First-principles data

Ta₂Ge (I4/mmm) by PBEsol => electronic density of states near the Fermi level (within about 0.2 eV) 0.482 states/eV per atom, Fermi-surface average of v_F 5.368 10⁵ m/s, intraband plasma frequency ω_p (isotropic average) 4.994 eV, intraband plasma energy for polarisation parallel to the basal plane 4.598 eV, Drude plasma energy ħω_p along the c axis 5.705 eV, ρ_0λ averaged over transport directions 12.11 10⁻¹⁶ Ω m²
YScAs₂ (R3̄m) by SCAN+rVV10 => electronic density of states near the Fermi level (within about 0.2 eV) 0.103 states/eV per atom
PbSi₄C₂Ge₃ (Imm2) by HSE06 => electronic density of states near the Fermi level (within about 0.2 eV) 0.109 states/eV per atom
Nb₂BAs (P6₃/mmc) by r2SCAN => electronic density of states near the Fermi level (within about 0.2 eV) 0.278 states/eV per atom
TiNbPd2 (P4/mmm) by rMS-RPBEl => electronic density of states near the Fermi level (within about 0.2 eV) 1.004 states/eV per atom, Fermi-surface average of v_F 4.138 10⁵ m/s
Rh₃IrAl₄ (P4/mmm) by PBEsol => electronic density of states near the Fermi level (within about 0.2 eV) 0.297 states/eV per atom, polycrystalline shear modulus in the Voigt-Reuss-Hill approximation 113.5 GPa, VRH Young's modulus 290.8 GPa, C11 352.5 GPa, C12 154.4 GPa, C13 156.3 GPa
Ru2CuAl (Fm-3m) by PBEsol => electronic density of states near the Fermi level (within about 0.2 eV) 1.179 states/eV per atom, Fermi-surface average of v_F 3.630 10⁵ m/s, polycrystalline shear modulus in the Voigt-Reuss-Hill approximation 101.9 GPa, VRH Young's modulus 266.4 GPa, intraband plasma frequency ω_p (isotropic average) 6.650 eV, ρ_0λ averaged over transport directions 5.285 10⁻¹⁶ Ω m²
Hf₄AsC₂S (P6̄m2) by HSE06 => electronic density of states near the Fermi level (within about 0.2 eV) 0.277 states/eV per atom